According to hybrid DFT (HSE06), a Si dangling bond (backed by three Si, a centre of the Pb family) with added H near the interface of Si(110)/SiO2/HfO2 system (0.6 Å from the bottom SiO2/Si(110) interface (interface 4), on the Si side) (remark: one site in one model; a lower structure may be missing; this method missed its lab check) has an energy gain on capture of a free H atom (positive if bound) without change of the charge state 0 of 3.43 eV, a BE relative to gas-phase atomic H (EF − EV = 0 in Si, positive = favorable binding) of 3.43 eV, a binding energy Eb with respect to a free H atom (EF at Si mid-gap, Eb > 0 if bound) of 3.43 eV and an energy required to remove H as a free atom with EF at the bottom of the Si conduction band of 3.20 eV.
At the optB88-vdW//rev-vdW-DF2 level, the reaction Si(CH3)3(N(C(CH3)(NCH3))(CH3))* → Me-amd* + Si(CH3)3* on Co(0001) (Me-amd: N,N'-dimethylacetamidinate) (remark: not checked against measurements) shows a reaction energy with each species adsorbed separately of -0.54 eV.
At the RPBE at r2SCAN's lattice level, an As–Mg defect pair (As_{Si}–Mg_{Si}) in 4H-SiC in #186 (polytype 4H, defect charge -1, local symmetry C1) (remark: the structure may be metastable in r2SCAN) shows a ⟨d(Mg–C)⟩ over 4 C neighbors of the defect Mg of 2.078 Å.
According to RPBE//r2SCAN+rVV10, the ligand transfer F* + Sn(CH3)4 → CH3* + SnF(CH3)3, which hands CH3 to a top Hf atom (originally bonded to 6 F) on HfF4(100) (1.52 nm² cell) (remark: r2SCAN+rVV10 missed its lab check on barriers) has an Ea from the adsorbed state of 0.57 eV, a transition-state energy relative to the separated reactants of 1.22 eV and a barrier for the reverse step, starting from the adsorbed products of 0.38 eV.
According to ωB97M-V//r2SCAN+rVV10, acetic acid adsorbed on GaN(10-10), with one NH2 on each top Ga and one H on each top N (coverage 1.01 per nm², reacted: split into C2H3O2 (unbound) and H (on N), 1 O-H bond opened) (remark: not checked against measurements; other products may be lower) has an adsorption energy of the reacted state relative to the gas-phase molecule (negative if exothermic) of -1.15 eV.
According to TASK on r2SCAN geometries, As-substituted SnO2 (P42/mnm, 2.08% of the Sn sublattice, dopant concentration 5.7×10²⁰ cm⁻³) (without spin-orbit coupling, periodic arrangement of neutral dopant atoms, undoped bulk r2SCAN cell dimensions) (remark: not checked against measurements) has a free-electron count per dopant of 1.
At the PBEsol on r2SCAN geometries level, an Au atom inserted into amorphous Pd80Si20 (initially placed in the largest voids and relaxed, averaged over sites) (remark: not checked against measurements; a learned potential made the glass; other atoms move most in some hops) shows an E_sol at the TS of the minimum-barrier hop (vs. bulk Au) of 1.54 eV.
At the transition-state theory on r2SCAN+rVV10 level, the reaction Si-O + NH3 → Si-NH2 + H-O of one molecule with one Si-O bond in amorphous Zn2SiO4 (at one 1.6 Å bond picked for a low transition state, with the attacked Si bonded to 4 O, and the leaving O to 1 Si and 1 Zn at an angle of 109° to the bond) (remark: not checked against measurements; a learned potential made the glass; other bonds change too; may be several orders of magnitude too high; the search is unsure in glasses with a metal; leaves out any barrier to the bond's final parting; includes a lasting rearrangement of the glass; no tunnelling or back reaction) shows a log10 per-bond rate (s⁻¹, equilibrated with 1 bar of gas, 25 °C) of -4.7.
At the r2SCAN+rVV10 level, the reaction Si-CH3 + H2S → Si-SH + CH4 of one molecule with one Si-CH3 bond in amorphous carbon-doped silicon oxide (SiCOH) with a methyl/Si molar ratio of one third (represented by Si30C10O55H30) (in the activated complex, from one site chosen for its low-lying saddle point, scissile bond 1.84 Å, target Si with a first shell of 3 O and 1 C, leaving C with 3 H and 1 Si at 109°, 111° and 112° to the scissile bond) (remark: the glass is a bond-switching model) shows a magnitude of the imaginary frequency with all other glass atoms fixed of 769 cm⁻¹, an interatomic distance from the attacked Si center to the leaving-group C of 2.13 Å, a distance between the attacked Si and the S of the molecule of 2.46 Å, an internuclear distance r from the transferred H to the S of the attacking molecule of 1.80 Å and a leaving C–transferred H separation of 1.30 Å.
At the r2SCAN + transition-state theory level, hydrogen interstitial in a-Ga2O3 (180-atom supercell, sample 4) (remark: a learned potential made the glass; not checked against measurements) shows a H/D isotope effect on diffusivity (DH/DD) at 100 °C of 1.6, a H/D isotope effect on diffusivity (DH/DD) at 200 °C of 1.4, a H/D isotope effect on diffusivity (DH/DD) at 300 °C of 1.4 and a H/D isotope effect on diffusivity (DH/DD) at 400 °C of 1.4.
According to ωB97M-V/SMD//B3LYP-D4 with 12 explicit outer waters, [Cu(C6H5N3)2(H2O)4]²⁺ in aqueous solution (octahedral, doublet, ligand bound by 2 ring N, protonated at ring N ×2; ligand, in any protonation state: benzotriazole) has a net intrinsic atomic orbital charge of the outer-sphere water molecules of 0.41 e.
According to hybrid DFT (HSE06), a Nb–Si defect pair (Nb_{Zr}–Si_{Zr}) in baddeleyite (ZrO2) (lowest formation energy configuration for each q) (remark: the supercell may bias an open shell's anisotropy; its two charges lie on unlike sites or axes; not checked against measurements) has a thermodynamic transition level ε(+1/0) relative to the valence band maximum at a hydrostatic volumetric strain of -1.5% of 4.167 eV, a thermodynamic transition level ε(+1/0) relative to the valence band maximum at a hydrostatic volumetric strain of +1.5% of 4.035 eV, an ε(+1/0) − E_VBM at -2% biaxial (001) strain of 4.176 eV, an ε(+1/0) − E_VBM at +2% biaxial (001) strain of 4.097 eV, an ε(+1/0) − E_VBM under [100] uniaxial stress at -1% strain of 4.152 eV and an ε(+1/0) − E_VBM under [100] uniaxial stress at +1% strain of 4.035 eV.